Formula; Symmetry; System; Method; Remark; Result
Si2ON2; Cmc21; interstitial Co; r²SCAN; -; "cobalt Bader net charge at a total defect charge of +2 1.29 e; cobalt Bader net charge at a total defect charge of +1 0.75 e; cobalt Bader net charge at a total defect charge of 0 0.23 e; cobalt Bader net charge at a total defect charge of -2 -0.59 e; cobalt Bader net charge at a total defect charge of -3 -0.84 e"
Co(0001) with an adatom; -; added Co atom (originally bonded to 3 Co) carrying 2 Cl and 2 PMe3, 1.31 nm² cell; r2SCAN+rVV10; "a ligand lies nearer to the terrace than to the adatom; a state may be metastable"; "Co Bader charge 0.40 e; combined Bader charge of the ligands -1.03 e; outward displacement Δz of the cobalt atom 0.41 Å; shortest Co–surface bond length 2.41 Å; CN of Co to the surface (remaining bonds, excluding ligands) 3"
monoclinic ScAl7N8; Cm; Co substitutional on Sc, ordered alloy; r²SCAN; this charge state isn't settled; cobalt Bader net charge at a total defect charge of +1 1.46 e
monoclinic HfO2; P21/c; interstitial Co; r²SCAN; this charge state isn't settled; cobalt Bader net charge at a total defect charge of +1 0.79 e
ZnInGaO4; R3m; Co on Ga's site; r²SCAN; this charge state isn't settled; cobalt Bader net charge at a total defect charge of 0 1.55 e
CoCl2(10-14); -; top Co atom (originally bonded to 5 Cl) carrying 1 Br (the surface has 1 Cl fewer), 1.49 nm² cell; r2SCAN+rVV10; -; "Co Bader charge 1.18 e; outward displacement Δz of the cobalt atom 0.01 Å; shortest Co–surface bond length 2.32 Å; CN of Co to the surface (remaining bonds, excluding ligands) 4"
monoclinic ZrO2; P21/c; interstitial Co; r²SCAN; -; "cobalt Bader net charge at a total defect charge of +4 1.54 e; cobalt Bader net charge at a total defect charge of +3 1.39 e; cobalt Bader net charge at a total defect charge of +2 1.10 e; cobalt Bader net charge at a total defect charge of 0 0.48 e; cobalt Bader net charge at a total defect charge of -1 0.14 e"
GeSi3; P-4m2; Co on Si's site, an ordered alloy, on the 1c site with 4 Si neighbours at a mean 2.36 Å; r²SCAN; may be far off, from a poor partition; "cobalt Bader net charge at a total defect charge of +1 -0.68 e; cobalt Bader net charge at a total defect charge of 0 -0.57 e"
3C-SiC; F-43m; interstitial Co; r²SCAN; -; "cobalt Bader net charge at a total defect charge of +3 0.31 e; cobalt Bader net charge at a total defect charge of +2 0.20 e; cobalt Bader net charge at a total defect charge of +1 0.23 e; cobalt Bader net charge at a total defect charge of 0 -0.05 e; cobalt Bader net charge at a total defect charge of -1 -0.33 e"
cubic BAs; -; Co substitutional on B; r²SCAN; -; "cobalt Bader net charge at a total defect charge of +1 0.20 e; cobalt Bader net charge at a total defect charge of 0 0.23 e"